Simulation summary

1. Ge5Se6 (space group R-3m): r2SCAN+rVV10 density of electronic states g(E) within roughly 0.4 eV on either side of the Fermi level 0.371 states/eV per atom
2. In2ScSe4 (space group R-3m): PET-OMAD-S (machine-learned potential) (remark: doubtful: it includes the strain energy of another functional's geometry) E_form -0.85 eV per atom
3. Ba2S5SnSr2 (space group P1), P1 ordered phase, 56% dissimilar pairs: GGA-PBEsol (remark: doubtful) electron band mass 0.46 m₀
4. LiCdCl3 (space group Cmc21): vdW-DF3-opt1 theoretical VBM–CBM gap 3.03 eV